Calculated properties

monoclinic Cs3AlTe3 (space group P2_1/c) was studied in r²SCAN+rVV10, where its shear modulus equals 6 GPa and its Young's modulus equals 15 GPa.

The (10-13) surface of trigonal Ir3Zn2Si (space group P-3m1) was studied in DFT (r2SCAN), where its surface energy equals 2.02 J/m².

Within r²SCAN+rVV10, trigonal ZrSeS (space group P3m1) is found to have a volume of 24.2 Å³ per atom.

Within DFT (r2SCAN), tetragonal CoNi5 (space group P4/mmm) is found to have a volume of 10.5 Å³ per atom.

The (11-21) surface of hexagonal CsCrF4 (space group P-62m) was studied in r²SCAN+U, where its surface energy equals 0.46 J/m².

Within DFT (r2SCAN), tetragonal LaNbSi (space group P4/nmm) (ISPIN = 1) is found to have a shear modulus of 21.5 GPa and a Young's modulus of 58.2 GPa.

Within r²SCAN+rVV10, the (1 1 0) surface of cubic ScF3 (space group Pm-3m) is found to have a surface energy of 0.90 J/m².

corundum-type In2O3 (space group R-3c) was studied in hybrid DFT (HSE06), where its calculated band gap equals 2.80 eV. As measured, it has an optical gap of 3.7 eV (corundum (α)).

orthorhombic Sc2Ti3Si4 (space group Pnma) (double counting: fixed, bands: r2scan, kelvin: 600) was studied in r²SCAN+DMFT at 600 K with a fixed double counting, paramagnetic, where its paramagnet's gap by DMFT equals 0.0 eV, its mass enhancement by DMFT equals 1.10, its electronic heat capacity coefficient γ by DMFT, per formula unit equals 20.0 mJ/(mol K²), its paramagnet's largest lasting local moment along one axis by DMFT equals 0.20 μB and its largest instantaneous local moment along one axis by DMFT equals 1.63 μB.

hexagonal TiMnSn4 (space group P6_222) was studied in DFT (r2SCAN), where its formation energy equals -0.11 eV per atom.

Within DFT (r2SCAN), NaAgGa2O4 (space group P-3m1) is found to have a density of 6.26 g/cm³, an energy above competing phases of 7 meV/atom and a cohesive energy of 4.36 eV/atom.

Within DFT (r2SCAN), Ac2C2Te (space group C2/c) is found to have a formation energy of -0.92 eV per atom.

The (1 0 0) surface of triclinic Bi4Ta2O11 (space group P-1) was studied in DFT (r2SCAN), where its surface energy equals 0.55 J/m².

Within hybrid DFT (HSE06), tetragonal LiAgAl2Se4 (space group I-4) is found to have a calculated least direct gap of 3.18 eV.

tetragonal ordered Hg0.25Zn0.75Te (space group I-42m) was studied in DFT (r2SCAN), where its density equals 6.25 g/cm³, its energy above competing phases equals 6 meV/atom and its cohesive energy equals 2.21 eV/atom.

The (0 1 0) surface of orthorhombic Co3Ga2Ge (space group Cmmm) was studied in DFT (r2SCAN), where its surface energy equals 1.42 J/m².

cubic Ta6Cu8Be15 (space group Fm-3m) was studied in DFT (r2SCAN), where its volume equals 10.7 Å³ per atom.

PdAu2 (space group P-3m1) was studied in DFT (r2SCAN), where its formation energy equals -0.06 eV per atom.

rhombohedral Ni7(TeO3)6Cl2 (space group R-3) was studied in derived from the RPA on the spins' coupling (on r²SCAN+U's orbitals) (remark: too small to rank the orders), where its lead of the best antiparallel order over parallel spins by the RPA equals 1.7 meV per magnetic atom.

trigonal Mg2CdO3 (space group P-3m1) was studied in derived from AFQMC on cohesion (with the RPA's size correction), where its correlation contribution to the cohesive energy equals 1.62 eV per atom.

Within r²SCAN+rVV10, chalcopyrite ZnSiP2 is found to have a shear modulus of 60 GPa and a Young's modulus of 149 GPa.

Within the RPA on formation and cohesion (on r²SCAN's orbitals), monoclinic TaBeGa (space group C2/m) is found to have a cohesive energy by the RPA of 5.01 eV per atom and a formation energy by the RPA of -0.34 eV per atom.

rhombohedral Ag3SbTe3 (space group R-3) was studied in AMSET (on r²SCAN's bands), where its mobility of electrons in the cell equals 162.1 cm²/(V s) and its mobility of holes in the cell equals 67.7 cm²/(V s).

Within DFT (r2SCAN), the (0 0 1) surface of monoclinic Sc5O6 (space group C2/m) is found to have a work function of 3.25 eV.